Computed values

[r2SCAN+rVV10] CuAuGeSe3 in Pca21: density = 6.66 g/cc, E_hull (compound itself excluded from the hull) = 58 meV/atom, E_coh per atom = 3.54 eV/atom
[r2SCAN+rVV10] BaSbAs2 in C2/m: total magnetic moment per atom = 0.00 μB per atom
[r2SCAN+rVV10] YHfSnN3 in C2/m: density = 8.16 g/cc, E_hull (compound itself excluded from the hull) = 56 meV/atom, E_coh per atom = 6.21 eV/atom, total DOS at the Fermi energy = 0.04 per eV per atom
[r²SCAN] AlGe3N5 in Cmc21: total magnetic moment per atom = 0.00 μB per atom
[r2SCAN+rVV10] SrHfS3 (strontium hafnium sulfide) in C2/m: E_form = -1.95 eV/atom
[HSE06] FeTaO4 (iron(III) tantalate) in Cm: computed Eg = 3.51 eV
[r²SCAN] BaGa2MoS6 in P63/mcm: E_form = -1.01 eV/atom
[r2SCAN+U] Fe8Ti3O18 in Cm: total magnetic moment per atom = 0.00 μB per atom
[PBEsol] BaMg2P2 in I4/mmm, compare: structure: DFT energy gap at the PBEsol level = 0.53 eV
[r2SCAN+rVV10] ScInHfS5 in Cm: density = 4.60 g/cc, E_hull (compound itself excluded from the hull) = 73 meV/atom, E_coh per atom = 5.15 eV/atom
[r2SCAN+rVV10] TaO2(NO3) in P-421m: E_form = -1.65 eV/atom
[r²SCAN] MnAlSi in I4mm: computed Eg = 0.00 eV
[r2SCAN+rVV10] SiSe3 in Cmce: E_form = -0.36 eV/atom
[revTPSS] Mg2PdPt in I4/mmm: density = 9.39 g/cc, total DOS at the Fermi energy = 0.22 per eV per atom
[r²SCAN] Cr6Pt in C2/m: V/N = 13.5 Å3/atom
[r²SCAN] K2CoO3 in Cmcm: max. atomic moment = 1.93 μB, net magnetization = 0.00 T, E(lowest non-FM order) − E(FM) = -30 meV per magnetic atom